glassy SiBOxNy (Si:B = 86:14, O:N = 15:85) / r²SCAN (remark: a learned potential made the glass) / DC dielectric constant 7.91
glassy Al₀.₆₅Hf₀.₁₉Ti₀.₁₆O₁.₆₇₅ / r²SCAN (remark: a learned potential made the glass) / DC dielectric constant 12.9
glassy LaSiOxNy (La:Si = 88:12, O:N = 66:34) / r²SCAN with HSE06's shift (remark: a learned potential made the glass) / calculated Tauc gap 3.14 eV / refractive index at a wavelength of 633 nm 2.308
amorphous Mg30Zn30Sn23In17 oxide / r²SCAN+rVV10 (remark: a learned potential made the glass) / density ρ 5.572 g/cm³ / tensile modulus 116 GPa / mean cation coordination number 4.99 / average nearest-neighbor bond length 2.053 angstrom / ΔE_f -2.01 eV per atom